We ran rev-vdW-DF2 with HSE06 band edges on a Co interstitial defect in BN in #216 (atoms exchanged with reservoirs of the pure elements) (remark: a lower state may be missing; not checked against measurements) and found that its defect formation energy at mid-gap is 12.86 eV and its q minimizing the formation energy E_f(q) at EF = Eg/2 above the VBM is 1 e.
We ran ωB97M-V/SMD//B3LYP-D4 on the first intermediate in the aqueous cleavage of the Si-N bond of Si(NH2)2F-NHSiH3 (a cluster model of silicon nitride) by water (1 further explicit water, in pure water, associative path; at this point: adduct) and found that its Si–N(leaving group) Wiberg bond index is 0.75, its IAO-derived charge of the silicon center is 1.82 e, its IAO atomic charge on the departing N atom is -1.19 e and its Wiberg bond order (WBO) of the new silicon–oxygen bond is 0.70.
We ran DFT-r2SCAN on O on P's site in zinc-blende InP in F-43m (in its lowest form at each charge) and found that its charge-state +1 relaxation volume, Fermi level pinned to the valence band edge is -19.6 Å^3, its relaxation volume in charge state +1 with the Fermi level at the conduction band minimum is -5.9 Å^3, its ∂E^f/∂ε_biax, (001) plane, tensile ε > 0, q = +1, EF = VBM is 76 meV/% and its dE_f/dε (uniaxial stress ∥ [110], tensile ε > 0, q = +1, EF = E_VBM) is 38 meV/%.
We ran PBEsol on HSE06 geometries on a F–vacancy defect pair (F_N–Va_Ga) in hexagonal GaN (charge 0, spin 1/2, about C1 symmetry, nucleus: Ga with 4 N at 1.93 to 1.95 Å, 1.93 Å from the atom with the most spin) and found that its ⁶⁹Ga quadrupolar coupling constant CQ is 6.77 MHz and its N↑ − N↓ in the atom's Voronoi cell is 0.001 electrons.
When the SiBr2CH3 adsorbate on (021)-oriented C49 TiSi2 terminated by its Si plane (lattice constants a < c < b) is calculated with RPBE//rev-vdW-DF2 (remark: the same calculation in rev-vdW-DF2 missed its lab check), the formation energy referenced to gas-phase CH4, SiH4, HBr and H2 is -1.18 eV.
We ran r2SCAN-D4/SMD//B3LYP-D4 on Si–Si backbond rupture by OH⁻ in an aqueous medium at a Si(100) site modeled as Si(OH)F-Si on an edge of a Si10 cage with H termination (3 added explicit waters, c(etchant) = 1 mol/L, along the associative path) (remark: this method missed its lab check; the change with temperature is unreliable) and found that its log₁₀(k_TST/s⁻¹) per bond (80 °C, [etchant] = 1 M) is 3.5.
We ran r2SCAN-D4//ωB97X-D3(BJ) on the dissociation of NiHCl into NiCl and H in the gas phase (remark: not checked against measurements) and found that its bond dissociation energy (BDE) at 0 K is 2.71 eV.
We ran HSE06 on r2SCAN geometries on an H atom (neighbours Ga at 1.59 Å (which has 3 O), In at 2.19 Å (3 O); nearest O at 2.68 and 2.76 Å) at an O vacancy holding one H (charge -1; as H on metal; the missing O was bonded to 1 In, 1 Ga and 1 Zn; nearest metals Ga at 1.6 Å, In at 2.2 Å, Zn at 2.9 Å, In at 3.3 Å and In at 3.5 Å) in amorphous multicomponent oxide with In, Ga and Zn cations in a mole ratio of 5:1:6 (remark: such values missed their lab check, which had only other elements; a learned potential made the glass; it may ionize in a larger cell; metals trap two of the electrons, and in HSE06 such forms are almost never as stable as charge +1) and found that its ²H NMR quadrupolar coupling parameter C_Q is 0.073 MHz and its EFG tensor asymmetry is 0.22.
We ran RPBE on r2SCAN+rVV10 geometries on a lone aluminum (Al) atom on free-standing monolayer hexagonal BN with a single B vacancy whose 3 surrounding atoms are O-substituted (remark: not checked against measurements) and found that its cross-layer diffusion barrier starting at the landing site is 1.34 eV.
We ran PBE0-D3(BJ)/SMD//B3LYP-D4 on Si–Si bond rupture in aqueous medium with HF2⁻ as the etching species (silicon represented by the cluster Si(OH)2F–SiH3) (3 added explicit waters, c(etchant) = 1 mol/L, along the associative path) (remark: this method missed its lab check; in ωB97M-V/SMD it lies below a neighboring minimum, so is no barrier from that side) and found that its ΔG(separated reactants → H-transfer TS3) at 25 °C is 33.9 kJ/mol.
We ran r2SCAN with HSE06 band edges on Si on La's site in cubic La2O3 in Ia-3 (on the 24d site with 6 O neighbours at a mean 2.45 Å, with the pure elements as reservoirs) (remark: not checked against measurements) and found that its defect formation energy at mid-gap is 2.56 eV and its q minimizing the formation energy E_f(q) at EF = Eg/2 above the VBM is 1 e.
When wurtzite AlN containing 33.3 at.% antimony relative to total cations (zero pressure, one Al32Sb16N48 SQS, single-domain state) is calculated with DFT-PBEsol (remark: the same calculation in r2SCAN+rVV10 missed its lab check; the gap is narrow, which makes responses unsure), the piezoelectric charge constant d31 is -0.4 pm/V and the piezoelectric charge constant d15 is 1.1 pm/V.
We ran ωB97M-V//r2SCAN+rVV10 on Br2 adsorbed on Si(100)-(2×1), with one H on each dimer atom (coverage 0.85 per nm², intact) (remark: not checked against measurements; at best metastable, as a reacted form is lower in r2SCAN+rVV10) and found that its adsorption energy, negative when adsorption is favourable is -0.21 eV.
When a Ru atom (bonded to 12 Ru at 2.64 to 2.71 Å; 4.2 Å into the electrode from the electrode's outer plane) in a stack of amorphous HfO2 between Ru(0001) electrodes is calculated with r2SCAN ΔSCF (remark: atoms' shifts narrowly missed their lab check; one small model of the interface; the stack has a lower, rebuilt form), the EB^F(Ru 3d, solid) − EB^V(Ru 3d, RuO4 gas) is -15.14 eV and the ΔBE (Ru 3d, vs. electrode-interior mean) is 0.00 eV.
We ran a mean-field microkinetic model on r2SCAN+rVV10//rev-vdW-DF2 (worse than guessing on published processes) on the Co(acac)3/SiH2I2 thermal ALD process for CoSi2 on Si-terminated CoSi2(111) (doses: 10 Pa for 2 s then 100 Pa for 10 s, with 5 s purges, acac: acetylacetonate) (remark: this model missed its lab check; growth from the precursor alone may be false; the model has no sink for the precursor's carbon, so any that stays limits growth; no growth of CoSi2, with solid C favoured; that may be false, as this functional puts deposition too far uphill) and found that its net Co gain per ALD cycle at a substrate temperature of 200 °C is 0.00 atoms/nm² and its net Si gain per ALD cycle at a substrate temperature of 200 °C is 0.00 atoms/nm².
When an I atom (bonded to Hf, and to 2 Mo of the surface) of intact adsorbed HfI4 on Mo(110), with half a layer of O in threefold hollows (2×1) (coverage 0.89 per nm²) is calculated with PBEsol ΔSCF on r2SCAN+rVV10 geometries (remark: not checked against measurements), the ΔBE(I 3d5/2) vs. I bonded to Hf in HfI4(g) (adsorbate-free surface work function Φ added) is -1.55 eV.
We ran CCSD(T)//PBE0-D3(BJ) on the gas-phase reaction GeH3Cl → GeH3 + Cl and found that its bond-breaking enthalpy at 298 K is 395.7 kJ/mol.
When substitutional Ag in Ta in #229 is calculated with DFT-r2SCAN (remark: not checked against measurements), the solution energy of Ag relative to bulk Ag is 0.75 eV.
When B incorporated on the Ge sublattice in alpha-quartz GeO2 (defect charge of -1) is calculated with DFT-r2SCAN, the mean QTAIM charge q(O) of 4 atoms 1.5 Å from the centre of the defect is -1.38 e, the mean QTAIM charge q(Ge) of 4 atoms 2.9 Å from the centre of the defect is 2.51 e, the mean QTAIM charge q(O) of 2 atoms 3.3 Å from the centre of the defect is -1.26 e, the q_Bader(O) for one atom 3.4 Å from the defect center is -1.26 e, the q_Bader(O) for one atom 3.5 Å from the defect center is -1.26 e and the mean QTAIM charge q(O) of 2 atoms 3.6 Å from the centre of the defect is -1.26 e.
We ran r2SCAN with half a core hole on an O atom (neighbours Ga at 1.98 Å (which has 5 O), In at 2.08 Å (4 O), In at 2.16 Å (6 O), In at 2.32 Å (7 O); 4.0 Å from the defect) at an O vacancy (charge +2; the missing O was bonded to 1 In, 2 Ga and 1 Zn; nearest metals Ga at 2.2 Å, Ga at 2.2 Å, In at 2.3 Å, Zn at 2.7 Å and In at 3.3 Å) in InGaZnO4 in the amorphous phase (remark: such values missed their lab check; a learned potential made the glass) and found that its ΔE_onset (O K-edge XAS, relative to the same atom without the defect) is 0.16 eV and its defect-induced shift of the same atom's O K-edge absorption centroid is -0.01 eV.
We ran ωB97M-V//ωB97X-D3(BJ) on the gas-phase dissociation BHCl2⁺ → BHCl + Cl⁺ (remark: not checked against measurements) and found that its dissociation energy D_0 is 6.97 eV.
We ran B2GP-PLYP-D3(BJ)//ωB97X-D3(BJ) on gaseous RhMe⁺ (doublet, cation of: methylrhodium) (remark: spin-contaminated) and found that its quartet–doublet electronic energy gap (EQ − ED) is 0.11 eV.
We ran scalar-relativistic PBE0 on an isolated neutral H–Pd atom pair (head-on approach along the lowest potential curve found, at the stated c.m. energy) (remark: not checked against measurements) and found that its minimum internuclear distance at a collision energy of 1000 eV is 0.1922 angstrom and its minimum internuclear distance at a collision energy of 3000 eV is 0.1032 angstrom.
We ran ωB97M-V/C-PCM//B3LYP-D4 on the aqueous oxidation of the Si-Si bond of SiH2(OH)-SiH2PH2 (a cluster model of phosphorus-doped silicon) by H2O2 (multistep oxidation in 1 M etchant with 3 extra explicit solvent waters) (remark: this method missed its lab check) and found that its relative Gibbs energy of the pre-reactive complex (25 °C, separated reactants as zero) is 30.2 kJ/mol, its ΔG of the first intermediate (adduct) vs. separated reactants at 25 °C is 83.6 kJ/mol, its ΔG‡ of TS2 (2 H transfers) measured from the separated reactants at 25 °C is 86.0 kJ/mol, its ΔG(IM2) relative to isolated reactants (adduct, T = 25 °C) is 38.7 kJ/mol, its Gibbs energy of the third transition state relative to the separated reactants (Si-O forms, Si-Si breaks, O-O breaks and 3 H transfers, 25 °C) is 89.0 kJ/mol and its G(product complex) − G(separated reactants) at 25 °C is -522.1 kJ/mol.
We ran r2SCAN-D4//ωB97X-D3(BJ) on the gas-phase dissociative electron attachment e⁻ + RhCp(CO)(NCMe) → Rh(CO)(NCMe)⁻ + Cp (NCMe: acetonitrile) (remark: not checked against measurements) and found that its thermodynamic energy threshold E_thr at 0 K is 2.12 eV.
We ran r2SCAN ΔSCF on r2SCAN+rVV10 geometries on a surface N atom (bonded to 2 H and Si, and to Si of the adsorbate; donating an H bond to N; level with the adsorbate-free surface's top heavy atom) beside intact adsorbed SiH2 on β-Si3N4(0001) (6.0 NH2/nm², 6.0 NH/nm²) (adsorbate coverage of 0.67 per nm²) (remark: its lab check passed, but had no case like this) and found that its binding energy Eb of the nitrogen 1s level with respect to the vacuum level of the surface without adsorbates (calibrated to one measured line) is 403.05 eV, its N 1s core-level shift with respect to the substrate line is 2.63 eV, its initial-state part of BE(N 1s) − BE(substrate N 1s) is 1.99 eV and its final-state (screening) contribution to the N 1s binding energy shift from the substrate line is 0.64 eV.
We ran DFT-r2SCAN on an O atom (neighbours In at 2.12 Å (which has 5 O), In at 2.17 Å (6 O), In at 2.23 Å (5 O), In at 2.24 Å (6 O); 2.74 Å from the defect) at an O vacancy (charge +1; the missing O was bonded to 4 In; nearest metals In at 2.2 Å, In at 2.2 Å, In at 2.3 Å, In at 2.7 Å and In at 3.8 Å) in amorphous In-Ga-Zn oxide (In:Ga:Zn = 4:1:1) (remark: not checked against measurements; a learned potential made the glass; it may ionize in a larger cell; this form is never the stable one in HSE06) and found that its oxygen-17 isotropic hyperfine coupling (HFC) is -86.0 MHz, its ¹⁷O hyperfine coupling Axx (smallest-magnitude principal value) is -76.0 MHz, its ¹⁷O hyperfine coupling Ayy (intermediate-magnitude principal value) is -77.0 MHz and its ¹⁷O hyperfine principal value (largest in magnitude) is -105 MHz.
When the acidic hydrolysis of the SiC or SiCO cluster model Si(CH2SiH3)(OH)2-CH2SiH3 at its Si–C bond by H3O⁺ in the aqueous phase (with 3 extra water molecules treated explicitly, 1 mol L⁻¹ etchant, direct pathway involving no adduct) is calculated with PBE0-D3(BJ)/SMD//B3LYP-D4 (remark: this method missed its lab check; a lower path may exist; probably too high, as the hydronium must stay beside the bond), the Gibbs energy of activation at 25 °C taken as the largest increase from the reactants or any preceding minimum is 152.9 kJ/mol and the log₁₀(k_TST/s⁻¹) per bond (25 °C, [etchant] = 1 M) is -14.0.
When V2B3 in Cmcm is calculated with RPBE + Boltzmann transport (remark: the same calculation in r2SCAN missed its lab check), the electron mean free path λ along a at 295 K, from the ρλ product and the phonon-limited resistivity is 7.91 nm, the b-axis electron mean free path at 295 K, ρλ/ρph is 7.70 nm, the λc at 295 K, electron mean free path from (ρλ)_c/ρph,c is 7.58 nm, the current-weighted electron mean free path along the a axis at 295 K is 8.75 nm, the current-weighted electron mean free path along the b axis at 295 K is 8.45 nm and the λe along c (current-weighted, T = 295 K) is 8.48 nm.
We ran r2SCAN on HSE06 geometries on an Al–vacancy defect pair (Al_Hf–Va_O) in monoclinic HfO2 (charge +2, spin 1/2, on the O site with 3 Hf at a mean 2.08 Å, about C1 symmetry, nucleus: Hf with 7 O at 2.03 to 2.26 Å, 4.32 Å from the atom with the most spin) (remark: the isotropic part lacks core polarization) and found that its ¹⁷⁷Hf isotropic hyperfine parameter a_iso is 6.34 MHz and its axial hyperfine constant b of hafnium-177 with A∥ = a + 2b is 1.69 MHz.
When GaN:Zn (P63mc, [Zn] = 1.2×10²¹ cm⁻³, 2.78% of Ga sites) (neutral dopants on a regular lattice, r2SCAN cell of the dopant-free crystal, SOC off) is calculated with HSE06 on r2SCAN geometries (remark: not checked against measurements; its carriers are neither clearly free nor bound; the valence band edge is ill-defined), the shift of the lowest minority-spin VBM-derived level upon doping is -0.226 eV, the spectral weight of the lowest-lying minority-spin level derived from the valence-band edge is 29 %, the doping-induced valence-band-edge shift ΔEv for the second-lowest split component (minority spin) is 0.365 eV and the VBM spectral weight in the second lowest of its split levels (minority spin) is 68 %.
When wurtzite AlN with In on 8.33% of the cation sites, with the dopants filling whole columns along c (stress-free, Al44In4N48 cell, single domain) is calculated with r2SCAN+rVV10 (remark: this method missed its lab check), the piezoelectric charge constant d33 is 5.0 pm/V, the piezoelectric charge constant d31 is -2.2 pm/V, the piezoelectric charge constant d15 is -3.0 pm/V and the d33,f of a substrate-clamped film along the c axis is 3.82 pm/V.